Simulation summary

Crystal & Space group & Case & Method & Remark & Result \\
\hline
luzonite Ga3AlAs4 & P-43m & Mn on Ga's site, an ordered alloy, with the pure elements as reservoirs & rev-vdW-DF2 with HSE06 band edges & not checked against measurements & formation energy with Fermi level in mid gap 1.15 eV; most stable charge with Fermi level in mid gap -1 e \\
rearranged form of fluorinated hexagonal La2O3(0001), with F, after adsorbing 1.7 HF per nm² & - & removal of one surface atom as H2O(g), 1.20 nm² cell & rev-vdW-DF2//r2SCAN+rVV10 & not checked against measurements; a rebuilt layer, which a real surface needn't reach; an upper bound & removal energy (at the easiest site found, with any ligands taken from the surface) 1.25 eV \\
monoclinic zirconia & - & ($\mathrm{Al_{Zr}}$ + $\mathrm{La_{Zr}}$) complex, charge -1, spin 1/2, about C1 symmetry, nucleus: La with 7 O at 2.24 to 2.52 Å, part of the defect, 2.5 Å from the atom with the most spin & DD-PBE0 on HSE06 geometries & this charge is never the stable one; the isotropic part lacks core polarization & isotropic ¹³⁹La hyperfine coupling a 78.4 MHz; axial ¹³⁹La hyperfine coupling b (A∥ = a + 2b) 19.6 MHz \\
surface-fluorinated monoclinic HfO$_{2}$(001) bearing 7.6 bridging fluorine atoms per square nanometer & - & surface Hf atom (bonded to 4 O and 2 F, and to F of the adsorbate; 1.0 Å below the adsorbate-free surface's top heavy atom) beside intact adsorbed BF3, surface coverage 0.95 nm⁻² & r2SCAN+rVV10 & one of several forms of this termination; the surface is metastable, as it has a lower form & shortest bond length Hf-O 1.93 Å; longest bond length Hf-O 2.28 Å; shortest bond length Hf-F 2.09 Å; longest bond length Hf-F 2.17 Å; bond length Hf-F (to the adsorbate) 2.22 Å \\
α-alumina & No. 167 & point defect $\mathrm{Ta_{i}}$, charge +2, spin 1/2, about Ci symmetry, nucleus: Ta with 6 O at 2.08 to 2.11 Å and 2 Al at 2.33 Å, part of the defect and with the most spin & PBEsol on HSE06 geometries & transition-metal guests' couplings missed their lab check; this charge is never the stable one; much of the isotropic part may be the PAW potential's error; the PAW potential made test molecules' isotropic parts too large; the orbital term is left out, and may be large; the isotropic part lacks core polarization & isotropic ¹⁸¹Ta hyperfine coupling a -368 MHz \\
copper (Cu) & No. 225 & substitutional Mn-Cl pair (both on Cu sites), supercell size: 108 sites & r2SCAN & this method missed its lab check on indium's pairs in Cu and Ag & binding energy (of the most stable configuration found, positive if they attract) 0.074 eV \\
SiHI$_{2}$ on Si-terminated tetragonal WSi$_{2}$(112) with 14.5 preadsorbed F atoms per nm² & - & surface cell area 1.24 nm² & rev-vdW-DF2 & this method missed its lab check on clean surfaces; the surface itself rearranges; the layer rearranges into a higher form than its reference, and a lower one may exist; an adsorbed state may be short-lived; the layer has a lower arrangement that the search missed; may include a further rebuilding of the surface & change in adsorption energy from the clean surface (positive if weaker) 0.72 eV \\
decomposition of surface-bound Si$_{2}$H$_{6}$ to surface-bound SiH$_{3}$SiH$_{2}$ and H on Ru(10$\bar{1}$5) with 5.9 coadsorbed Si atoms per nm² & - & surface cell area 1.35 nm² & optB88-vdW//rev-vdW-DF2 & the same calculation in rev-vdW-DF2 missed its lab check on clean surfaces' barriers; an adsorbate has partly split; an adsorbed state may be short-lived; it may split as it lands & activation barrier from the adsorbed reactant 0.03 eV \\
the aqueous cleavage of the Ge-Ge bond of GeH2(GeH3)-GeH3 (a cluster model of germanium) by HF & - & 1 further explicit water, etchant at 1 mol/L, direct path with no adduct & ωB97M-V/SMD//B3LYP-D4 & this method missed its lab check; ωB97M-V's barriers for Ge and SiGe are far above those from measured etch rates & Gibbs energy barrier at 25 °C (largest rise from the reactants or any minimum reached first) 201.1 kJ/mol; log10 of the Eyring rate per bond in s⁻¹ (25 °C, 1 mol/L of etchant) -22.4; log10 of the second-order Eyring rate constant per bond in L mol⁻¹ s⁻¹ (25 °C, dilute limit) -22.4 \\
bixbyite indium oxide & No. 206 & ($\mathrm{Ti_{In}}$ + $\mathrm{O_{i}}$) complex, charge +2, spin 1/2, on the In site with 6 O at a mean 2.19 Å, about C1 symmetry, nucleus: In with 6 O at 2.13 to 2.24 Å, 4.94 Å from the atom with the most spin & PBEsol on HSE06 geometries & the sign means little, as η is near 1 & quadrupole coupling eQVzz/h of ¹¹⁵In 89.3 MHz \\
YAG (YAG) & - & point defect $\mathrm{K_{Y}}$ & HSE06 & - & zero phonon line (electron capture at charge -1) 4.87 eV; relaxation energy (electron capture at charge -1) 1.26 eV; mean phonon energy (electron capture at charge -1) 67 meV; lower bound on the Huang Rhys factor (electron capture at charge -1) 18.9; classical barrier to nonradiative capture (electron capture at charge -1) 2.58 eV; emission peak if radiative (electron capture at charge -1) 3.61 eV \\
gaseous HfMe & - & name: methylhafnium & binary-encounter-Bethe (BEB) theory on G0W0 levels//ωB97X-D3(BJ) & not checked against measurements & peak total electron-impact ionization cross section 10.8 Å²; electron energy at the peak of the ionization cross section 52 eV \\
the gas-phase addition Nb((CH3)3CN)(N(CH3)2)3 + SiH2Cl2 → Nb(SiH2ClNC(CH3)3)(N(CH3)2)3Cl & - & - & r2SCAN-D4//ωB97X-D3(BJ) & not checked against measurements; a far lower saddle may exist & activation enthalpy at 298 K (from separated reactants, singlet path) -11.8 kJ/mol \\
Ge(100)-(2×1) surface made up of H–Ge–Ge–SH dimers with all SH groups on one side of the row & - & band of the Ge-S stretch of SH bonded to Ge (mixed with the Ge-S stretch of S bonded to Ge and Si; 2 modes per cell) at the reacting site after the step S-H* + SiMe3(NMe2) → S-SiMe3* + HNMe2, cell area 1.3 nm² & PBEsol & the product may have lower forms & mean length of the stretching bonds 2.243 Å \\
ordered Mg$_{0.25}$Zn$_{0.75}$Se & No. 215 & point defect $\mathrm{Br_{Se}}$, ordered structure, atoms exchanged with the bulk elements & r2SCAN with HSE06 band edges & not checked against measurements & formation energy with Fermi level in mid gap 0.09 eV; most stable charge with Fermi level in mid gap 1 e \\
antipolar o-Hf$_{0.5}$Zr$_{0.5}$O$_{2}$ (001) film (Pbca, freestanding, 6 cation layers thick) & - & indexed on a 10.0 × 5.2 × 5.1 Å cell, Hf and Zr in alternate planes, bare, doped with 1 Si for Hf per 53 Å² cell, dopants in the outermost cation layer & r2SCAN+rVV10 & not checked against measurements & mean change on doping in the bond vectors of cation layer 1 (counted from the face near the dopants) 0.72 Å; mean change on doping in the bond vectors of cation layer 2 (counted from the face near the dopants) 0.20 Å; mean change on doping in the bond vectors of cation layer 3 (counted from the face near the dopants) 0.09 Å; mean change on doping in the bond vectors of cation layer 4 (counted from the face near the dopants) 0.04 Å; mean change on doping in the bond vectors of cation layer 5 (counted from the face near the dopants) 0.01 Å; mean change on doping in the bond vectors of cation layer 6 (counted from the face near the dopants) 0.01 Å \\